Ge on C's site next to Mg on C's site in C (Fd-3m) (charge -1, spin 1/2, about Cs symmetry, nucleus: C with 4 C at 1.55 to 1.58 Å, 2.56 Å from the atom with the most spin, mean of 2 alike) was studied in PBEsol on HSE06 geometries, where its isotropic ¹³C hyperfine coupling constant equals 19.9 MHz, its b(¹³C) (where A∥ = a + 2b) equals 1.27 MHz and its ∫(ρ↑ − ρ↓) dV over the atom's Voronoi cell equals 0.012 electrons.
Carbon on the silicon site neighboring carbon on the silicon site in 4H-SiC (4H polytype, charge +1, spin 1/2, on the quasi-cubic site of Si and the quasi-cubic site of Si, about C1 symmetry, nucleus: C with 1 C at 1.66 Å and 3 Si at 1.92 to 1.94 Å, 2.51 Å from the atom with the most spin) was studied in PBEsol on HSE06 geometries, where its isotropic ¹³C hyperfine coupling constant equals 45.6 MHz, its b(¹³C) (where A∥ = a + 2b) equals 6.10 MHz and its ∫(ρ↑ − ρ↓) dV over the atom's Voronoi cell equals 0.059 electrons.